First-principles data

OH-terminated α-cristobalite SiO2(101) (4.9 single silanols/nm²), etch step (*CH2)2(*O)SiF + H(g) → (*CH2)(*O)SiF• + *CH3 (H• breaking the Si-C back bond, from the C side; CH2 in place of two of the site's O neighbours), lateral cell area of 1.63 nm²
functional: transition-state theory on r²SCAN+rVV10
remark: this method missed its lab check on barriers; semilocal DFT tends to lower or remove radicals' barriers
log10 of the rate per vacant site in s⁻¹ for barrier crossing from the gas phase, 1 Torr and 25 °C: -14.3
log10 of the rate per vacant site in s⁻¹ for barrier crossing from the gas phase, 1 Torr and 250 °C: -6.0
log10 of the rate per vacant site in s⁻¹ for barrier crossing from the gas phase, 1 Torr and 600 °C: -1.5

fluorinated anatase TiO2(001), with 4.7 terminal F per nm², etch step HCl(g) → Cl (on 1 Ti) + H (on 1 O) (HCl splitting its H-Cl bond, starting over Ti and O), lateral cell area of 1.28 nm²
functional: transition-state theory on ωB97M-V//r²SCAN+rVV10
remark: not checked against measurements
log10 of the rate per vacant site in s⁻¹ for barrier crossing from the gas phase, 1 Torr and 25 °C: 2.6
log10 of the rate per vacant site in s⁻¹ for barrier crossing from the gas phase, 1 Torr and 250 °C: 2.8
log10 of the rate per vacant site in s⁻¹ for barrier crossing from the gas phase, 1 Torr and 600 °C: 3.1
common logarithm of the elementary-step rate constant in s⁻¹ at 25 °C, referenced to the adsorbed state: 9.3
common logarithm of the elementary-step rate constant in s⁻¹ at 250 °C, referenced to the adsorbed state: 10.8

beta-Si3N4 (0001) surface, 6.0 NH2/nm² + 6.0 NH/nm², reaction Mo(CO)6 → Mo(CO)5* + CO (neutral ligand's displacement), 1.50 nm² slab cell
functional: transition-state theory on RPBE//r²SCAN+rVV10
remark: not checked against measurements
log₁₀ of the rate of crossing the barrier from the gas, per free site, in s⁻¹, at p = 1 Torr and T = 100 °C: -26.5
log₁₀ of the rate of crossing the barrier from the gas, per free site, in s⁻¹, at p = 1 Torr and T = 200 °C: -20.7
log₁₀ of the rate of crossing the barrier from the gas, per free site, in s⁻¹, at p = 1 Torr and T = 300 °C: -16.9
log₁₀ of the rate of crossing the barrier from the gas, per free site, in s⁻¹, at p = 1 Torr and T = 400 °C: -14.2

clean InN(0001)-(2×2) surface with In adatoms, reaction H2O(g) → OH* + H* (dissociative adsorption; OH goes to the In rest atom and H to the In adatom) at an adatom and the nearest rest atom (bare In and bare In), 1.30 nm² slab cell
functional: transition-state theory on HSE06-D3(BJ)//r²SCAN+rVV10
remark: r2SCAN+rVV10 missed its lab check on barriers
log₁₀ of the rate of crossing the barrier from the gas, per free site, in s⁻¹, at p = 1 Torr and T = 400 °C: 2.6
log₁₀ of the rate of crossing the barrier from the gas, per free site, in s⁻¹, at p = 1 Torr and T = 550 °C: 2.6
log₁₀ of the rate of crossing the barrier from the gas, per free site, in s⁻¹, at p = 1 Torr and T = 700 °C: 2.6
log k (base 10, s⁻¹) referenced to the adsorbed state, T = 400 °C: 5.8
log k (base 10, s⁻¹) referenced to the adsorbed state, T = 550 °C: 7.0
log k (base 10, s⁻¹) referenced to the adsorbed state, T = 700 °C: 7.9

fluorinated α-Al2O3(0001), with 15.3 F per nm², ligand transfer F* + HI → I* + HF, which hands I to a top Al atom (originally bonded to 3 O and 3 F), 1.37 nm² cell
functional: transition-state theory on r²SCAN+rVV10
remark: this method missed its lab check on barriers; a lower path may exist
log10 of the rate per vacant site in s⁻¹ for barrier crossing from the gas phase, 1 Torr and 150 °C: -40.0
log10 of the rate per vacant site in s⁻¹ for barrier crossing from the gas phase, 1 Torr and 250 °C: -31.7
log10 of the rate per vacant site in s⁻¹ for barrier crossing from the gas phase, 1 Torr and 350 °C: -26.1
common logarithm of the elementary-step rate constant in s⁻¹ at 150 °C, referenced to the adsorbed state: -32.1
common logarithm of the elementary-step rate constant in s⁻¹ at 250 °C, referenced to the adsorbed state: -23.6

hydrogen-passivated (2×1) reconstruction of the silicon (001) surface, outside the reaction site, reaction GeH4(g) → GeH3* + H* (dissociative adsorption) at the two atoms of one dimer (bare Si and bare Si), 2.36 nm² slab cell
functional: transition-state theory on HSE06-D3(BJ)//r²SCAN+rVV10 with a ωB97M-V cluster correction
remark: r2SCAN+rVV10 missed its lab check on barriers
log₁₀ of the rate of crossing the barrier from the gas, per free site, in s⁻¹, at p = 1 Torr and T = 400 °C: 2.1
log₁₀ of the rate of crossing the barrier from the gas, per free site, in s⁻¹, at p = 1 Torr and T = 600 °C: 2.3
log₁₀ of the rate of crossing the barrier from the gas, per free site, in s⁻¹, at p = 1 Torr and T = 800 °C: 2.5
log₁₀ of the rate of crossing the barrier from the gas, per free site, in s⁻¹, at p = 1 Torr and T = 1000 °C: 2.7
log k (base 10, s⁻¹) referenced to the adsorbed state, T = 400 °C: 9.1
log k (base 10, s⁻¹) referenced to the adsorbed state, T = 600 °C: 9.8

bare silicon (001) wafer surface, 2×1 reconstructed, reaction SiH3CH3(g) → SiH2CH3* + H* (dissociative adsorption; SiH2CH3 goes to the Ge atom and H to the Si atom) at the two atoms of one dimer (bare Si and bare Ge), 2.36 nm² slab cell
functional: transition-state theory on RPBE//r²SCAN+rVV10
remark: r2SCAN+rVV10 missed its lab check on barriers
log₁₀ of the rate of crossing the barrier from the gas, per free site, in s⁻¹, at p = 1 Torr and T = 400 °C: -1.6
log₁₀ of the rate of crossing the barrier from the gas, per free site, in s⁻¹, at p = 1 Torr and T = 600 °C: -0.8
log₁₀ of the rate of crossing the barrier from the gas, per free site, in s⁻¹, at p = 1 Torr and T = 800 °C: -0.2
log₁₀ of the rate of crossing the barrier from the gas, per free site, in s⁻¹, at p = 1 Torr and T = 1000 °C: 0.2

fluorinated (-111)-oriented slab of monoclinic ZrO2 with 18.0 × 10¹⁴ fluorine atoms per cm², ligand transfer F* + TiCl4 → Cl* + TiFCl3, which hands Cl to a top Zr atom (originally bonded to 5 F and 3 O), lateral cell area of 1.33 nm²
functional: transition-state theory on ωB97M-V//r²SCAN+rVV10
remark: r2SCAN+rVV10 missed its lab check on barriers; a higher saddle may lie on the way; a lower path may exist; the products lie above the transition state; the starting site has a lower form; the surface is metastable, as it has a lower form
log10 of the rate per vacant site in s⁻¹ for barrier crossing from the gas phase, 1 Torr and 150 °C: 2.0
log10 of the rate per vacant site in s⁻¹ for barrier crossing from the gas phase, 1 Torr and 250 °C: 1.7
log10 of the rate per vacant site in s⁻¹ for barrier crossing from the gas phase, 1 Torr and 350 °C: 1.5
common logarithm of the elementary-step rate constant in s⁻¹ at 150 °C, referenced to the adsorbed state: 2.8
common logarithm of the elementary-step rate constant in s⁻¹ at 250 °C, referenced to the adsorbed state: 4.9
common logarithm of the elementary-step rate constant in s⁻¹ at 350 °C, referenced to the adsorbed state: 6.2